Simulation summary

formula & space group & case & method & strain along the (0001) plane normal [%] \\
\hline
As$_3$GaIn$_2$ & P6$_3$mc & (0001) biaxial strain, ε = -0.5% & GGA-PBE & 0.228 \\
P$_2$RuZn & R3m & (0001) biaxial strain, ε = +2.4% & GGA-PBEsol & -2.618 \\
B$_2$NP & R3m & (0001) biaxial strain, ε = -2.4% & LDA & 0.751 \\
ordered GaP$_{0.875}$As$_{0.125}$ & R3 & (0001) biaxial strain, ε = +1% & GGA-PBEsol & -0.514 \\
Li$_3$Ni$_3$O$_8$Te & R$\bar{3}$m & (0001) biaxial strain, ε = -0.8% & GGA-PBEsol & 0.429 \\
GaIn$_3$SSe$_3$ & P3m1 & (0001) biaxial strain, ε = -1% & PBE+D3(BJ) & 0.538 \\
HfO$_6$SnSrZr & R3m & (0001) biaxial strain, ε = -1.5% & GGA-PBE & 1.345 \\
ordered MoSe$_{1.5}$Te$_{0.5}$ & P3m1 & (0001) biaxial strain, ε = -1.2% & PBE+D3(BJ) & 0.512 \\
HSeY & P$\bar{6}$m2 & (0001) biaxial strain, ε = +0.5% & GGA-PBE & -0.188 \\
AlLa$_2$LuO$_6$ & R$\bar{3}$ & (0001) biaxial strain, ε = -2.25% & GGA-PBE & 1.982 \\
Al$_6$As$_2$PSb$_3$ & P3m1 & (0001) biaxial strain, ε = +2.25% & GGA-PBEsol & -1.195 \\
C$_5$Ti$_4$W & R$\bar{3}$m & (0001) biaxial strain, ε = -0.75% & GGA-PBEsol & 0.467 \\